At the r2SCAN level, tetragonal La9Ru4In5 [No. 139] shows a volume of 27.5 Å³/atom.
According to r2SCAN, Mn5Ni8Sn3 [R-3m] has a mean Bader charge (Mn) of 0.64 e, a mean Bader charge (Ni) of -0.48 e and a mean Bader charge (Sn) of 0.22 e.
According to r2SCAN+U+rVV10, monoclinic Cs3CoCl7 [No. 14] has a formation energy of -1.53 eV/atom.
According to r2SCAN, TiCu2Si2 [I4/mmm] has a colour CIELAB (L*) of 77, a colour CIELAB (a*) of 4, a colour CIELAB (b*) of -1 and a colour CIELAB (C*) of 5.
According to r2SCAN, LiTaO3 [P4mm] has a mean Bader charge (Li) of 0.92 e, a mean Bader charge (Ta) of 3.03 e and a mean Bader charge (O) of -1.32 e.
At the r2SCAN level, orthorhombic LaCoC2 [No. 38] shows an electrons per atom (filled shells, La 5d) of 1.9, a band centre from the Fermi level (filled shells, La 5d) of -3.50 eV, an electrons per atom (filled shells, La 4f) of 0.2, a band centre from the Fermi level (filled shells, La 4f) of -2.13 eV, an electrons per atom (filled shells, Co 3d) of 7.8 and a band centre from the Fermi level (filled shells, Co 3d) of -1.65 eV.
At the r2SCAN+rVV10 shifted to the HSE06 gap level, orthorhombic Rb2CaBrCl3 [No. 71] shows an onset of direct absorption at 1 per μm of 6.19 eV, a calculated onset above band gap of 0.20 eV, an onset of direct absorption at 10 per μm of 6.99 eV, a direct absorption at 589 nm of 0.00 per μm and an efficiency of an ideal solar cell 0.5 μm thick by direct absorption of 0.0 %.
According to HSE06, tetragonal Nb2Ir2GaBi [No. 122] has a calculated least direct gap of 1.10 eV, a calculated band gap with spin-orbit coupling of 1.09 eV and a calculated least direct gap with spin-orbit coupling of 1.11 eV.
At the r2SCAN level, Cs2Al2Si3O10 [Fdd2] shows a calculated band gap of 5.56 eV.
At the r2SCAN+U level, Na2CaNpO4 [P2/m] shows an energy above hull of 9 meV/atom and a density of 5.67 g/cm³.
At the r2SCAN level, tetragonal La2Pd3AuSb4 [No. 115] shows a mean Bader charge (La) of 1.62 e, a mean Bader charge (Pd) of -0.72 e, a mean Bader charge (Au) of -0.79 e and a mean Bader charge (Sb) of -0.08 e.
According to r2SCAN+rVV10, monoclinic C18H12F2O6 [No. 14] has a formation energy of -0.34 eV/atom.
According to r2SCAN+rVV10, C7H3CdNO4 [P21/c] has a hole density of states mass of 13 m_e, an effective density of valence states at 300 K of 1.1e+21 per cm³ and a distance to the next valence band of 0.00 eV.
According to r2SCAN, Ag5In6 [C2/m] has a unscreened plasma energy of free electrons of 6.58 eV, a least unscreened plasma energy over polarisations of 6.12 eV, a lowest plasmon of 9.79 eV, a plasmonic quality −ε1/ε2 at 633 nm of 2.1, a sunlight absorbed by an opaque piece of 15 % and a daylight through a 10 nm film of 23 %.
According to r2SCAN, orthorhombic Sr2VN3 [No. 64] has a nearest neighbours (V–N) of 1.76 Å and a nearest neighbours (Sr–N) of 2.61 Å.
According to r2SCAN, cubic Sr4AgIn12 [No. 229] has an interband ε2 (3 eV) of 7.0 and an interband ε2 (5 eV) of 5.2.
At the r2SCAN level, tetragonal La2MgIr3As4 [No. 115] shows a permittivity at 633 nm (ε1) of 3.5 and a permittivity at 633 nm (ε2) of 11.
According to r2SCAN, Chevrel-phase MnMo6Se8 [No. 148] has a states at the Fermi level per eV per atom of its element (Mn 3d) of 0.091, a states at the Fermi level per eV per atom of its element (Mo 4d) of 0.60 and a states at the Fermi level per eV per atom of its element (Se 4p) of 0.24.
According to r2SCAN, trigonal LaYCu2Ge2 [No. 164] has a shear modulus of 56.7 GPa, a Young's modulus of 141 GPa, a Poisson ratio of 0.24, a density of 6.75 g/cm³, a hydrostatic bulk modulus of 87.7 GPa and a universal anisotropy index of 0.39.
According to r2SCAN, hexagonal Zr3RhPd2Al3 [No. 189] has a resistivity times mean free path along worst axis of 45.7 ×10⁻¹⁶ Ω m².
According to r2SCAN+U+rVV10, vacancy-ordered double perovskite Rb2MoBr6 has a quadrupole coupling size (Mo) of 7.91 MHz, a highest NQR line (Mo) of 2.37 MHz, a field gradient Vzz (Br) of 25.0 ×10²¹ V/m², a field gradient's asymmetry (Br) of 0.33, a quadrupole coupling size (Br) of 186 MHz and a highest NQR line (Br) of 94.9 MHz.
According to r2SCAN, cubic CaCu3Ga2Ta2O12 [No. 201] has a shear modulus of 111 GPa, a Young's modulus of 286 GPa, a Poisson ratio of 0.28, a density of 7.40 g/cm³, a hydrostatic bulk modulus of 221 GPa and a universal anisotropy index of 0.02.
According to r2SCAN, tetragonal MgV2Rh3 [No. 123] has a states at the Fermi level per eV per atom of its element (V 3d) of 1.08 and a states at the Fermi level per eV per atom of its element (Rh 4d) of 0.40.
According to r2SCAN, monoclinic Mg2CuSn [No. 11] has an elastic constant (C44) of 23.7 GPa, an elastic constant (C55) of 16.2 GPa, an elastic constant (C66) of 52.4 GPa, an elastic constant (C15) of 11.8 GPa, an elastic constant (C25) of -5.2 GPa and an elastic constant (C35) of 1.1 GPa.
At the HSE06 level, triclinic Cs4PdGe2O7 [No. 2] shows a calculated band gap of 3.97 eV.
According to r2SCAN + spin-orbit coupling, C11H13CrNO5S [P-1] has a valence spin splitting of 0.00 meV, a valence spin splitting coefficient α of 0.00 eV Å, a conduction spin splitting of 0.00 meV and a conduction spin splitting coefficient α of 0.00 eV Å.
According to r2SCAN+rVV10, orthorhombic KZr2Se6 [No. 71] has a reflectance (450 nm) of 26 %, a reflectance (550 nm) of 36 %, a reflectance (633 nm) of 39 % and a reflectance (650 nm) of 39 %.
At the r2SCAN+rVV10 level, monoclinic Ba4Bi2P [No. 12] shows a bulk modulus of 27 GPa.
At the r2SCAN level, BaBON [P21/c] shows a mean Bader charge (Ba) of 1.55 e, a mean Bader charge (B) of 2.27 e, a mean Bader charge (O) of -1.59 e and a mean Bader charge (N) of -2.23 e.
According to r2SCAN+rVV10, tetragonal La4YS4 [No. 87] has an interband ε2 (0.5 eV) of 58, an interband ε2 (0.75 eV) of 41, an interband ε2 (1 eV) of 23, an interband ε2 (1.25 eV) of 12, an interband ε2 (1.5 eV) of 8.0 and an interband ε2 (2 eV) of 4.1.
According to r2SCAN+rVV10, RbLaTe4 [P4/nbm] has a calculated band gap of 0.70 eV.
According to r2SCAN + spin-orbit coupling, orthorhombic C6H8MnN10O2 [No. 41] has a magnetic anisotropy constant of 0.011 MJ/m³ and a magnetic anisotropy energy of 0.017 meV per magnetic atom.